Calculated properties

gas-phase reaction WH2Cp2 → WH2Cp + Cp; a collision-limit estimate on ωB97M-V//PBE0-D3(BJ) with Lindemann falloff (remark: not checked against measurements; unsure, as CCSD(T) disagrees; a ground state's spin is unsure; the products need a change of spin); upper-limit log10 k (k in s⁻¹) at 300 °C with 100 Pa of N2 as bath gas -23.7